DFT results

the Si-Si bond-cleavage reaction of Si(OH)3-SiH2PH2 with OH⁻ in aqueous medium (P-doped Si cluster model) (1 M etchant, 3 more waters treated explicitly, associative channel) was studied in r2SCAN-D4/SMD//B3LYP-D4 (remark: this method missed its lab check; the change with temperature is unreliable), where its log10 of the Eyring rate per bond in s⁻¹ (80 °C, 1 mol/L of etchant) equals 4.4.

The (Si_Ga–Be_Ga) defect complex in gallium(III) nitride (charge 0, atom: N with 1 Si at 1.75 Å, 2 Ga at 1.98 Å and 1 Be at 2.02 Å, 1.8 Å from the defect) was studied in r2SCAN, where its Bader charge of N (ground state) equals -1.96 e and its change in the Bader charge of N (from the perfect crystal) equals -0.35 e.

Within r2SCAN, an O atom (bonded to 2 Ga and 1 Zn; 3.80 Å from the defect) at interstitial H (charge +1; as a hydroxyl; nearest metals Ga at 2.4 Å, Zn at 2.5 Å, Ga at 3.0 Å, Ga at 3.1 Å and Ga at 3.2 Å) in a-Ga-Zn-O (cation ratio Ga:Zn = 5:1) (remark: such values missed their lab check; a learned potential made the glass) is found to have a quadrupole coupling C_Q of ¹⁷O of 5.48 MHz and a field-gradient asymmetry η of 0.32.

A surface Si atom (bonded to O and 2 N, and to O of the adsorbate; 1.1 Å below the adsorbate-free surface's top heavy atom) beside adsorbed atomic O on (0001) surface of β-Si3N4 with OH and NH coverages of 6.0 and 6.0 nm⁻² (θ = 0.67 nm⁻²) was studied in r2SCAN+rVV10 (remark: the surface is metastable, as it has a lower form; a bond of the surface opens), where its bond length Si-O equals 1.66 Å, its shortest bond length Si-N equals 1.72 Å, its longest bond length Si-N equals 1.74 Å and its bond length Si-O (to the adsorbate) equals 1.66 Å.

Within r2SCAN, the (S_O–Ca_Hf) defect complex in monoclinic hafnium dioxide (charge state 0, at the O site coordinated by 3 Hf at 2.04–2.14 Å) is found to have a Bader charge of O (mean over 2 atoms 3.3 Å from the defect's centre) of -1.33 e, a Bader charge of Hf (one atom 3.4 Å from the defect's centre) of 2.60 e, a Bader charge of O (one atom 3.4 Å from the defect's centre) of -1.28 e, a Bader charge of O (one atom 3.7 Å from the defect's centre) of -1.34 e, a Bader charge of O (one atom 3.8 Å from the defect's centre) of -1.29 e and a Bader charge of O (one atom 4.7 Å from the defect's centre) of -1.33 e.

Within r2SCAN, migration of the S interstitial in 3C-silicon carbide (path: the lowest for long-range travel, charge +2) (remark: not checked against measurements) is found to have a lowest principal value of the saddle's elastic dipole less the ground state's orientation average (positive if it expands the crystal) of -14.6 eV, a middle principal value of the saddle's elastic dipole less the ground state's orientation average (positive if it expands the crystal) of -6.3 eV and a highest principal value of the saddle's elastic dipole less the ground state's orientation average (positive if it expands the crystal) of 9.2 eV.

Within r2SCAN ΔSCF on r2SCAN+rVV10 geometries, a Si atom (in H8NSi3; bonded to 3 H and N; Si-N 1.78 Å) of reacted trisilylamine (split into H8NSi3 (on Ga and O) and H (on Ga)) on bare (010)-oriented β-Ga2O3 surface (θ = 0.73 nm⁻²) (remark: not checked against measurements; the surface is metastable, as it has a lower form; other products may be lower) is found to have a core-level Si 2p3/2 binding-energy shift (relative to Si bonded to 3 H and N in gaseous SiH3(NSi2H6)) of 0.77 eV, an initial-state part of the Si 2p3/2 shift (relative to Si bonded to 3 H and N in gaseous SiH3(NSi2H6)) of 2.14 eV and a final-state (screening) part of the Si 2p3/2 shift (relative to Si bonded to 3 H and N in gaseous SiH3(NSi2H6)) of -1.37 eV.

the reaction CH3CH(CH3)OH* → CH3CH(CH2)OH* + H* on Ru(0001) precovered with 1.9 chd per nm² (1.59 nm² cell, chd: 1,3-cyclohexadiene) was studied in r2SCAN+rVV10//rev-vdW-DF2 (remark: the same calculation in rev-vdW-DF2 missed its lab check on clean surfaces' barriers; any barrier to entering the layer is left out), where its energy of the transition state relative to the gas-phase reactant equals -0.03 eV.

Within LAK with a full core hole on r2SCAN geometries, the mean spectrum of 8 random O atoms in a-InGaZnO (In:Ga:Zn = 3:2:1) (quenched, defect-free, sample ID 6, 1 eV broadening applied, energy calibrant: measured ZnO peak) (remark: not checked against measurements; a learned potential made the glass) is found to have a peak cross-section of the O K-edge absorption (1st of 2 peaks) of 0.84 Mb and a peak cross-section of the O K-edge absorption (2nd of 2 peaks) of 0.61 Mb.

the reactant complex of the gas-phase ligand exchange Nb(CH3)3Cl2 + Zn(C2H5)2 → Nb(C2H5)(CH3)2Cl2 + Zn(C2H5)(CH3) (singlet) was studied in r2SCAN-D4//ωB97X-D3(BJ) (remark: not checked against measurements), where its enthalpy at 298 K relative to the separated reactants equals -20.1 kJ/mol.

Within r2SCAN, a Zn atom (bonded to 4 O; 3.30 Å from the defect) at interstitial H (charge -1; as a hydroxyl; nearest metals Zn at 2.3 Å, Zn at 2.4 Å, Zn at 2.4 Å, Zn at 2.7 Å and Ga at 2.9 Å) in a-Ga-Zn-O (cation ratio Ga:Zn = 1:2) (remark: such values missed their lab check; a learned potential made the glass; it may ionize in a larger cell; metals trap two of the electrons, and in HSE06 such forms are almost never as stable as charge +1; includes a lasting rearrangement of the glass) is found to have a quadrupole coupling C_Q of ⁶⁷Zn of 24.1 MHz and a field-gradient asymmetry η of 0.60.

Within HSE06, the (Y_La–Ge_La) defect complex in hexagonal lanthanum(III) oxide (space group P-3m1, no. 164) (charge 0, spin 1/2, about Cs symmetry, nucleus: Y with 7 O at 2.24 to 2.55 Å, part of the defect, 3.41 Å from the atom with the most spin) (remark: this charge is never the stable one; the isotropic part lacks core polarization) is found to have an isotropic ⁸⁹Y hyperfine coupling a of -2.12 MHz and an axial ⁸⁹Y hyperfine coupling b (A∥ = a + 2b) of -0.10 MHz.